Computed values

Within PBEsol, a (100) slab of Ni₂LuB₂C (space group I4/mmm) (film thickness 3.4 Å) is found to have an avg. NN distance r_NN of 1.794 angstrom, a slab thickness between the outermost nuclei of 2.042 angstrom and a shortest nearest-neighbor distance of 1.477 angstrom.

TiWC₂ (space group R-3m) was studied in PBEsol, where its a-axis lattice constant equals 3.043 angstrom, its c equals 14.98 angstrom, its volumetric mass density equals 10.61 g/cc, its avg. NN distance r_NN equals 2.152 angstrom and its shortest nearest-neighbor distance equals 2.149 angstrom.

MnNb (space group Cmmm) was studied in LDA, where its density of states N(E) averaged over approximately E_F ± 0.2 eV equals 1.139 states/eV per atom, its average v_F equals 3.745 10⁵ m/s, its degree of spin polarisation around E_F equals 29.21 % and its maximum local spin moment equals 0.529 μB.

Within MACE-MPA-0 (machine-learned potential), a neutral N vacancy in In3NPAs (space group P3m1) (24-atom cell, from the pure elements) is found to have a defect formation enthalpy ΔH_f of -0.08 eV.